Simulation summary

Formula	System	Functional	Remark	Result
Si(100)-2×1 surface with one NH$_{2}$ and one H per dimer and all NH$_{2}$ groups aligned on one side of the row	reaction N-H* + GaMe3 → N-GaMe2* + CH4 (first ligand exchange), 1.18 nm² cell	transition-state theory on RPBE//r²SCAN+rVV10	r2SCAN+rVV10 missed its lab check on barriers	common logarithm of the reaction rate in s⁻¹ per open site under 1 Torr of reactant gas at 100 °C -15.1; common logarithm of the reaction rate in s⁻¹ per open site under 1 Torr of reactant gas at 200 °C -11.9; common logarithm of the reaction rate in s⁻¹ per open site under 1 Torr of reactant gas at 300 °C -9.8; common logarithm of the reaction rate in s⁻¹ per open site under 1 Torr of reactant gas at 400 °C -8.3
Cl/Si$_{0.5}$Ge$_{0.5}$(100)-(2×1) at a coverage of one Cl on each dimer atom	etch step (*Ge)2(*SiCl)GeCl + HCl(g) → (*Ge)2GeCl2 + *SiHCl (HCl breaking the Ge-Si dimer bond), at the Ge that starts bonded to Cl at 2.16, Ge at 2.44, Ge at 2.45 and Si at 2.47 Å, whose 2.47 Å bond breaks, 1.22 nm² cell	transition-state theory on r²SCAN+rVV10	this method missed its lab check on barriers; one random arrangement of the alloy	log10 of the elementary-step rate per free surface site in s⁻¹ from the gas at p = 1 Torr and T = 25 °C -21.5; log10 of the elementary-step rate per free surface site in s⁻¹ from the gas at p = 1 Torr and T = 250 °C -11.1; log10 of the elementary-step rate per free surface site in s⁻¹ from the gas at p = 1 Torr and T = 600 °C -5.4; log10(k/s⁻¹) for barrier crossing from the adsorbed state at 25 °C -15.0; log10(k/s⁻¹) for barrier crossing from the adsorbed state at 250 °C -3.7
clean Ge(001)-2×1, strained by −3.0% in its plane	reaction Ge2H6(g) → GeH3* + GeH3* (dissociative adsorption; the two halves go to facing atoms of two dimer rows) at whichever two nearby dimer atoms give the lowest path (bare Ge and bare Ge), 2.41 nm² cell	transition-state theory on rev-vdW-DF2//r²SCAN+rVV10	r2SCAN+rVV10 missed its lab check on barriers	common logarithm of the barrier-crossing frequency per free site, in s⁻¹, from the gas at 1 Torr and 300 °C -0.6; common logarithm of the barrier-crossing frequency per free site, in s⁻¹, from the gas at 1 Torr and 400 °C -0.3; common logarithm of the barrier-crossing frequency per free site, in s⁻¹, from the gas at 1 Torr and 500 °C -0.1; log10(k/s⁻¹) from the adsorbed state at 300 °C 6.5; log10(k/s⁻¹) from the adsorbed state at 400 °C 7.3; log10(k/s⁻¹) from the adsorbed state at 500 °C 8.0
α-cristobalite SiO$_{2}$(101) surface with a single-silanol density of 4.9 nm⁻²	reaction O-H* + AlMe3 → O-AlMe2* + CH4 (first ligand exchange), 1.63 nm² cell	transition-state theory on RPBE//r²SCAN+rVV10	r2SCAN+rVV10 missed its lab check on barriers	common logarithm of the barrier-crossing frequency per free site, in s⁻¹, from the gas at 1 Torr and 200 °C -2.3; common logarithm of the barrier-crossing frequency per free site, in s⁻¹, from the gas at 1 Torr and 300 °C -1.9; common logarithm of the barrier-crossing frequency per free site, in s⁻¹, from the gas at 1 Torr and 400 °C -1.7; log10(k/s⁻¹) from the adsorbed state at 100 °C 8.8; log10(k/s⁻¹) from the adsorbed state at 200 °C 9.7